At the BLYP level, rhombohedral CrTi2ZrN4 [#160] shows a density of states within about 0.2 eV of the Fermi level of 0.334 states/eV per atom, a spin polarisation near the Fermi level of -19.98 % and a largest spin moment on one atom of 2.088 μB.
At the optB88-vdW level, tetragonal Rh3Cu [#139] shows a density of states within about 0.2 eV of the Fermi level of 1.492 states/eV per atom.
According to r²SCAN, SrHg3 [P63/mmc] has a density of states within about 0.2 eV of the Fermi level of 0.470 states/eV per atom.
At the TM level, Pd5Ag3 [Fmmm] shows a density of states within about 0.2 eV of the Fermi level of 0.759 states/eV per atom.
At the optB88-vdW level, a (001)-oriented film of ScPdIn2 (thickness ≈ 11 Å, indices referred to the ordered cell, Sn substituted for the outermost In) shows a density of states within about 0.2 eV of the Fermi level of 0.825 states/eV per atom.
According to r2SCAN+rVV10, a (1 0 0)-oriented surface of tetragonal LaNiGeN [#129] (3.8 Å thick layer) has a density of states within about 0.2 eV of the Fermi level of 0.203 states/eV per atom.
According to optB86b-vdW, SrRu2SiP [I4mm] has a density of states within about 0.2 eV of the Fermi level of 0.448 states/eV per atom.
According to r²SCAN, a (1 0 0)-oriented surface of monoclinic Cu2InSi [#11] (7.9 Å thick layer) (remark: doubtful) has a density of states within about 0.2 eV of the Fermi level of 0.427 states/eV per atom.
According to PBEsol, a (1 1 0)-oriented surface of tetragonal Ta4Rh5In [#123] (8.1 Å thick layer) has a density of states within about 0.2 eV of the Fermi level of 0.834 states/eV per atom.
According to PBEsol, the (010) surface of Pd4Ag [Immm] (7.8 Å film) has a density of states within about 0.2 eV of the Fermi level of 1.733 states/eV per atom.
At the r2SCAN-L level, rhombohedral Ga2S2Te [#166] shows a density of states within about 0.2 eV of the Fermi level of 0.234 states/eV per atom.
According to r²SCAN, the (100) surface of Fe3Ni4Ga [I4/mmm] (3.5 Å film) has a density of states within about 0.2 eV of the Fermi level of 0.705 states/eV per atom, a spin polarisation near the Fermi level of -45.99 % and a largest spin moment on one atom of 3.240 μB.
At the HSE03 level, the (100) surface of NiNbO4 [C2/m] (11.4 Å film) shows a density of states within about 0.2 eV of the Fermi level of 0.103 states/eV per atom, a spin polarisation near the Fermi level of 96.91 % and a largest spin moment on one atom of 1.466 μB.
At the r2SCAN+rVV10 level, the (10-10) surface of Zr3Co2PdAl3 [P-62m] (6.0 Å film) shows a density of states within about 0.2 eV of the Fermi level of 0.985 states/eV per atom.
At the HSE06 level, the (11-20) surface of KZrTe2 [R3m] (8.1 Å film) shows a density of states within about 0.2 eV of the Fermi level of 0.413 states/eV per atom.
According to rVV10, a sheet of Zr2TiPdTe8 [Pm] (2 layers) has a density of states within about 0.2 eV of the Fermi level of 0.404 states/eV per atom.
According to rev-vdW-DF2, Hf2CSe MAX phase has a density of states within about 0.2 eV of the Fermi level of 0.174 states/eV per atom.
At the PBEsol level, the (100) surface of TaNb2CrN2 [P4/nmm] (4.6 Å film) shows a density of states within about 0.2 eV of the Fermi level of 0.766 states/eV per atom.
At the LDA level, tetragonal Ti3InAl2 [#123] shows a density of states within about 0.2 eV of the Fermi level of 0.899 states/eV per atom.
According to r²SCAN, a (0001)-oriented surface of rhombohedral Sc2Pd2Sn [#166] (9.8 Å thick layer) has a density of states within about 0.2 eV of the Fermi level of 0.726 states/eV per atom.
According to r²SCAN, tetragonal Sm2BiO2 [#139] has a density of states within about 0.2 eV of the Fermi level of 1.189 states/eV per atom, a spin polarisation near the Fermi level of 89.94 % and a largest spin moment on one atom of 4.986 μB.
At the r2SCAN+D3(BJ)-ATM+SOC level, a (1 0 0)-oriented surface of orthorhombic FrNa2Bi [#59] (8.2 Å thick layer) shows a density of states within about 0.2 eV of the Fermi level of 0.425 states/eV per atom.
At the PBEsol level, a (1 1 0)-oriented surface of cubic YScAgZn [#216] (4.9 Å thick layer) shows a density of states within about 0.2 eV of the Fermi level of 0.972 states/eV per atom.
According to SG4, hexagonal Pd6AlSn2 [#189] has a density of states within about 0.2 eV of the Fermi level of 0.333 states/eV per atom.